DFT results

With RPBE, we obtain for a single B adatom on the Cu(111) surface (remark: the same calculation in r2SCAN+rVV10 missed its lab check on barriers) a minimum activation energy for surface diffusion by hopping of 0.092 eV.

With HSE06 on r2SCAN geometries, we obtain for an In atom (bonded to 6 O at 2.10 to 2.36 Å) (the higher in coupling of 2 such) in non-crystalline In-Ga oxide of metal composition In:Ga = 1:1 (defect-free, quenched sample 3) (remark: such values missed their lab check, which had only other elements; a learned potential made the glass) a QCC C_Q for In-115 of 168 MHz.

Calculations on an In atom (bonded to 6 O; 3.61 Å from the defect) at an O vacancy (charge 0; the missing O was bonded to 4 In; nearest metals In at 1.9 Å, In at 2.0 Å, In at 2.6 Å, In at 2.6 Å and In at 3.6 Å) in a-InGaZnO (In:Ga:Zn = 3:1:1) with HSE06 on r2SCAN geometries (remark: such values missed their lab check, which had only other elements; a learned potential made the glass) yield a QCC C_Q for In-115 of -180 MHz.

Calculations on an O atom (bonded to 4 Zr at 2.06 to 2.53 Å; 4.1 Å into the amorphous ZrO2 from the electrode's outer plane) in a stack of TiN(001)/a-ZrO2/TiN(001) MIM structure with 5.2 added oxygen atoms per nm² with PBEsol ΔSCF on r2SCAN geometries (remark: atoms' shifts narrowly missed their lab check; one small model of the interface; the shift's zero is unsure by a few tenths of an eV) yield an O 1s peak shift toward higher binding energy from the average position in a-ZrO2 at 3 to 5.5 Å from the metal surface of 0.21 eV, an O 1s core-level shift in the initial-state approximation with respect to the mean line in the amorphous ZrO2 between 3 and 5.5 Å from the metal of 0.17 eV and an electronic relaxation contribution to the O 1s BE shift vs. the average over oxygen atoms 3 to 5.5 Å from the metal in amorphous ZrO2 of 0.04 eV.

Calculations on one Cr atom on free-standing graphene with a divacancy whose 4 rim atoms each carry one H with r2SCAN+rVV10 (remark: this method missed its lab check; a lower state that displaces an atom of the sheet isn't counted) yield an Eb at the lowest-energy site, relative to the free atom (positive = bound) of 0.78 eV, an adsorption energy at the most stable site relative to bulk Cr, negative if more stable than the bulk of 2.97 eV and an energy at the most stable site relative to an adatom on the pristine sheet of -0.36 eV.

Calculations on the unimolecular decomposition of SnHBr(g) to SnBr(g) and H(g) with CCSD(T)//ωB97X-D3(BJ) (remark: not checked against measurements) yield a ΔE_diss(0 K) of 2.50 eV.

Calculations on tetragonal Hf0.5Zr0.5O2 (P42/nmc) whose cation sites are 6.25% Al and 6.25% Sc and whose O sites are 3.12% vacant for charge compensation (stress-free, one quasi-random Hf14Zr14Al2Sc2O62 cell) with r2SCAN+rVV10 (remark: this method missed its lab check; the tetragonal cell is distorted, and is tetragonal only on average; the cell is held, and may deform if free; linear only in small fields) yield a mean static relative permittivity at constant strain of 40.5, a smallest eigenvalue of the static εr tensor at zero strain change of 24.8, an intermediate principal static κ at fixed strain of 38.2 and a largest principal low-frequency dielectric constant, clamped (fixed strain) of 58.3.

With HISS, we obtain for chlorine substituting for oxygen in amorphous indium zinc oxide with In:Zn = 1:1 (at an O site originally bonded to In at 2.08 Å, In at 2.09 Å, In at 2.26 Å, In at 2.33 Å, Fermi level at the conduction band minimum, against ½Cl2 and ½O2) (remark: a learned potential made the glass; not checked against measurements; one site in one model; includes a lasting rearrangement of the glass) an energy of formation for charge state +1 of 1.80 eV.